r2SCAN+rVV10 run on isolated slab with 8 metal-atom layers built from bulk P21/c Hf0.5Zr0.5O2 in the (110) orientation, layered Hf/Zr ordering, 1 adsorbed H2O per face, 38 Å² surface cell (remark: not checked against measurements; sensitive to the arrangement of H) finished: spacing between cation layers 1 and 2 (counted from the face with the higher vacuum level) = 1.341 Å, spacing between cation layers 2 and 3 (counted from the face with the higher vacuum level) = 2.212 Å, spacing between cation layers 3 and 4 (counted from the face with the higher vacuum level) = 1.462 Å, spacing between cation layers 4 and 5 (counted from the face with the higher vacuum level) = 2.154 Å, spacing between cation layers 5 and 6 (counted from the face with the higher vacuum level) = 1.463 Å, spacing between cation layers 6 and 7 (counted from the face with the higher vacuum level) = 2.209 Å
r2SCAN+rVV10 run on unsupported 6-cation-layer (010) slab cleaved from ferroelectric o-HfO2 (Pca21), polar c direction, relaxed lateral lattice parameters, as-cut area basis, both faces bare (remark: not checked against measurements) finished: spacing between cation layers 1 and 2 (counted from the surface, mean of both faces) = 2.247 Å, spacing between cation layers 2 and 3 (counted from the surface, mean of both faces) = 2.691 Å, spacing between cation layers 3 and 4 (counted from the surface, mean of both faces) = 2.312 Å
r2SCAN+rVV10 run on unsupported 5-cation-layer ZrO2 (101) slab cleaved from the tetragonal P42/nmc phase, hkl in the 3.6 × 3.6 × 5.2 Å cell setting, O → 2 F substitution at a coverage of 2 per 45 Å² on each surface (remark: not checked against measurements) finished: spacing between cation layers 1 and 2 (counted from the surface, mean of both faces) = 3.030 Å, spacing between cation layers 2 and 3 (counted from the surface, mean of both faces) = 2.988 Å